Computed values

Crystal	Symmetry	Case	Functional	Remark	Computed band gap Eg [eV]	lab value
Al₃Os₂MnGe₂	P4/mmm, tetragonal	-	r²SCAN	-	0.00	-
MnFeAl4N6	R3m	-	PBEsol	-	0.00	-
c-BAs	-	-	HSE06	-	1.82	band gap 1.82 eV (zincblende)
Ge₅Te₂	P4̄m2, tetragonal	-	HSE06	-	0.00	-
Al₂GeTe	I4̄2d, tetragonal	-	r²SCANh	-	1.77	-
MgGe₂B₁₂	Pnma, orthorhombic	-	TASK	-	2.64	-
CeBa₂O₄	Pbam, orthorhombic	-	r²SCAN	-	2.59	-
MgRbCsGeTe₄	I222, orthorhombic	-	DD-r²SCANH with spin-orbit coupling	-	1.73	-
TbZnSn	P63/mmc	-	r²SCAN	4f levels left out	0.00	-
YBaK₂Se₃I	P2₁/m, monoclinic	-	HSE06	-	2.87	-
SnOs₄Hf₂Ge	R3̄m, rhombohedral	-	HSE06	-	0.45	-
NbTeI₃	P2/c, monoclinic	-	HSE06	-	1.22	-
GaInNa₂Ge₄	Cc, monoclinic	-	HSE06	-	0.79	-
YCu2ScTe4	P2/m	-	HSE06	-	0.73	-
Mg2ZnAs2	I41/acd	-	HSE06	-	1.60	-
AlMn₃V₄	R3m, rhombohedral	spin polarisation off	r²SCAN	-	0.00	-